PET-MAD-S 1.6 (machine-learned potential) run on Bi1 Ca4 O1 P1 (I4mm), (100)-plane biaxial strain: +1%, cell clamped out of plane finished: lowest ω_opt(Γ) (< 0 if imaginary) = 79.19 1/cm
MACE-MPA-0 (machine-learned potential) run on Cr3 Si4 Ti1 (R3) (remark: without LO-TO splitting) finished: highest phonon wavenumber at q = 0 (without LO–TO splitting) = 418 1/cm
PET-MAD-S 1.6 (machine-learned potential) run on Ge3Si7 (Imm2), +0.8% biaxial strain in the (001) plane finished: elastic strain energy = 1.157 meV per atom, average in-plane stress (tensile positive) = 1.095 GPa
PBEsol run on Br1 Ca1 Cl1 (P2/m), (001)-plane biaxial strain: +1.2% (remark: without LO-TO splitting) finished: highest phonon wavenumber at q = 0 (without LO–TO splitting) = 230 1/cm
PBEsol run on O4 Pr2 Zn1 (I4/mmm) finished: DOS within ~0.2 eV of EF = 1.853 states/eV per atom, near-EF spin polarization = 98.18 %, largest atomic spin magnetic moment = 1.820 μ_B
r²SCAN run on Cd1 I3 Tl1 (Cmcm), at the lattice parameters of TlGeI3 finished: computed band gap = 2.49 eV
PBEsol run on Sn2SSe (P4/nmm) finished: formation energy from the elements = -0.45 eV atom⁻¹
r²SCAN run on In2Hf2O5Se2 (I4/mmm), at 4 GPa finished: cell volume per atom = 16.6 Å3/atom
SevenNet-0 (machine-learned potential) run on Ba1 O6 Pb1 Zr2 (Amm2) finished: cell volume per atom = 15.3 Å3/atom
HSE06 run on 6H-perovskite LiBa3Ru2O9 (remark: not the ground state) finished: magnetization M = 0.33 μ_B/atom
SCAN run on La4 Lu1 O12 Sc3 (P-1), uniaxial [001] strain of +2% finished: computed band gap = 4.41 eV
rigid-ion Morse (force field) run on Ge1 O8 Si1 Sn2 (Immm), (001)-plane biaxial strain: +3% finished: elastic strain energy = 35.84 meV per atom, average in-plane stress (tensile positive) = 17.33 GPa